Simulation summary

Formula; Space group; Method; Result
Ca6AgAu3; P21/m, No. 11; r2SCAN; "avg. Bader vol. (Ca) 17.5 Å3; avg. Bader vol. (Ag) 42.6 Å3; avg. Bader vol. (Au) 48.2 Å3"
CsRh2O4; Pmmn, No. 59; r2SCAN; "avg. Bader vol. (Cs) 35.9 Å3; avg. Bader vol. (Rh) 11.9 Å3; avg. Bader vol. (O) 12.7 Å3"
VMnP; P-62m, No. 189; r2SCAN; "avg. Bader vol. (V) 9.7 Å3; avg. Bader vol. (Mn) 10.5 Å3; avg. Bader vol. (P) 16.0 Å3"
Sr2PbSnO6; P21/c, No. 14; r2SCAN; "avg. Bader vol. (Sr) 16.3 Å3; avg. Bader vol. (Pb) 13.4 Å3; avg. Bader vol. (Sn) 9.8 Å3; avg. Bader vol. (O) 14.0 Å3"
YAlO3; Pmc21; r2SCAN; "avg. Bader vol. (Y) 12.1 Å3; avg. Bader vol. (Al) 3.3 Å3; avg. Bader vol. (O) 13.1 Å3"
ordered Hf2.5Ti0.5In2; P4/mmm, No. 123; r2SCAN; "avg. Bader vol. (Hf) 19.9 Å3; avg. Bader vol. (Ti) 14.4 Å3; avg. Bader vol. (In) 24.4 Å3"
InSbS3; Pnma, No. 62; r2SCAN+rVV10; "avg. Bader vol. (In) 15.0 Å3; avg. Bader vol. (Sb) 23.2 Å3; avg. Bader vol. (S) 26.7 Å3"
CsRbHgBr4; P21/m, No. 11; r2SCAN+rVV10; "avg. Bader vol. (Cs) 40.3 Å3; avg. Bader vol. (Rb) 29.1 Å3; avg. Bader vol. (Hg) 25.1 Å3; avg. Bader vol. (Br) 41.7 Å3"
Ir2Ga9; P21/c, No. 14; r2SCAN; "avg. Bader vol. (Ir) 21.3 Å3; avg. Bader vol. (Ga) 15.3 Å3"
RuAl14; P42/mnm, No. 136; r2SCAN; "avg. Bader vol. (Ru) 31.2 Å3; avg. Bader vol. (Al) 14.6 Å3"
Sc3ZrS4; P2/c, No. 13; r2SCAN; "avg. Bader vol. (Sc) 10.7 Å3; avg. Bader vol. (Zr) 14.5 Å3; avg. Bader vol. (S) 23.9 Å3"
ZrTaFe2; P4/mmm, No. 123; r2SCAN; "avg. Bader vol. (Zr) 14.2 Å3; avg. Bader vol. (Ta) 15.0 Å3; avg. Bader vol. (Fe) 15.8 Å3"